Simulation summary

With HISS, we obtain for a (0001) film of Ru2Co5 (about 14 Å thick ({111} on the underlying cubic axes), with Ir for the outermost Ru) a theoretical band gap of 0.00 eV.
Calculations on palladium-site copper (CuPd) in Ca1 Ge2 Pd1 Ru1 (No. 119) (1 out of 5) with r2SCAN meta-GGA yield a DOS near EF (about ±0.4 eV) of 0.419 states/eV per atom.
Calculations on titanium-site scandium (ScTi) in Mo3 Ti1 (No. 225) (1 out of 8) with r2SCAN meta-GGA yield a lattice constant a of 6.305 Å, an average bond length at the dopant site (8 nearest neighbors) of 2.767 Å and a volume change per atom of 0.677 %.
With HSE06 hybrid DFT, we obtain for Al substituting for Ni in HfNi2Si2 (I4/mmm) (1 in 10) a DOS near EF (about ±0.4 eV) of 0.291 states/eV per atom.
With r²SCAN+D3(BJ), we obtain for zirconium-site vanadium in Se4 Te1 Zr1 (No. 10) (1 out of 4) a lattice constant a of 6.102 Å, a unit-cell parameter b of 3.807 Å, a lattice constant c of 6.776 Å, an average bond length at the dopant site (6 nearest neighbors) of 2.564 Å and a volume change per atom of -2.223 %.
With DFT (PBEsol), we obtain for the neutral hydrogen interstitial (H_i) in Cs3 F1 O4 S1 (No. 215) (36-site supercell) a theoretical maximum bandgap in the neighbourhood of the Fermi energy of 2.619 eV and a theoretical gap between the highest occupied and lowest unoccupied levels of 2.619 eV.
Calculations on Bi2 S1 Sr4 (No. 139) with SOGGA yield an E_form of -1.18 eV atom⁻¹.
With HSE03, we obtain for a thin (110)-oriented layer of lead hexafluorozirconate (about 9 Å thick, with hydrogen in place of the outermost fluorine) an electron affinity (EA) of 2.74 eV.